Within HISS, the (10-10) surface of BaAu5 (P6/mmm) (8.0 Å film) is found to have a calculated VBM–CBM gap of 0.00 eV. In the lab, bulk BaAu5 (P6/mmm) shows a band gap of 0 eV (a metal, no gap).
Within PET-MAD-S 1.6 (machine-learned potential), monoclinic Cu2GeTe3 (Cm) is found to have a Hill-averaged shear modulus G_H of 22.55 GPa, an isotropic Young's modulus in the Voigt–Reuss–Hill (VRH) scheme of 59.29 GPa, a ν_VRH of 0.315, a longitudinal sound velocity v_l (polycrystalline) of 3.729 km s⁻¹, a polycrystalline transverse sound velocity of 1.939 km s⁻¹ and an elastic Debye temperature θ_D of 215.7 K.